crystal	symmetry	case	method	remark	change in the relaxed work of separation per Mo atom (its segregation energy from the crystal to the new surface, negative if it embrittles) [eV]	relative change in the relaxed work of separation (from the pure crystal's) [%]	relaxed work of separation (both faces together) [J/m²]
CoSi2	Fm-3m	(111) cleavage with Mo replacing Co atoms at the fracture plane, C1 fluorite type, Mo density 2.05 nm⁻² (1/4 planar primitive cells), cell kept neutral, split between atomic planes 1.53 Å apart, Si as the outermost layer on each side	r2SCAN+rVV10 on r2SCAN geometries	not checked against measurements	-0.92	-7.9	3.54